Calculated properties

| Compound | System | Functional | Remark | Result |
|---|---|---|---|---|
| Zn-substituted polar orthorhombic ZrO2 with Zn on 3.12% of cation sites and 1.56% of the O sites vacant to compensate it | (111) film, +2% biaxial strain, one Zr31ZnO63 SQS, lowest-barrier unconstrained switching path found, 32 f.u. | LDA | not checked against measurements | ΔEsw (switching barrier) 4.8 meV per formula unit |
| OH-covered a-SiO2 with 4.1 OH sites per nm² | reaction O-H* + O-SiMe(OMe)2* → (O)2SiMe(OMe)* + MeOH (later ligand exchange; following O-H* + SiMe(OMe)3 → O-SiMe(OMe)2* + MeOH; the grafted Si is bonded to one O of the surface), computational cell spanning 1.45 nm^2 | HSE06-D3(BJ)//r2SCAN+rVV10 with a ωB97M-V cluster correction | r2SCAN+rVV10 missed its lab check on barriers; one patch of a glass that a learned potential made | Ea 1.39 eV; reverse barrier from the adsorbed products 1.03 eV |
| gas-phase protolysis Pt(MeCp)(CH3)3 + CH3CH2OH → Pt(CH3CH2O)(MeCp)(CH3)2 + CH4 | - | ωB97M-V//ωB97X-D3(BJ) | - | Eckart κ(T) for the highest transition state at T = 100 °C 4.2; Eckart κ(T) for the highest transition state at T = 200 °C 2.2; Eckart κ(T) for the highest transition state at T = 300 °C 1.7; Eckart κ(T) for the highest transition state at T = 400 °C 1.4 |
| SiHMe3 adsorbed on fluorinated bixbyite In2O3(111), with 3.4 bridging F per nm² | coverage 0.56 per nm², reacted: split into SiC3H9 (on O) and H (on O), 1 Si-H bond opened | rev-vdW-DF2//r2SCAN+rVV10 | not checked against measurements; electrons probably enter the slab's conduction band, so it's sensitive to the cell and method; other products may be lower | adsorption energy with surface reaction, referenced to the gas-phase molecule (exothermic negative) -2.00 eV |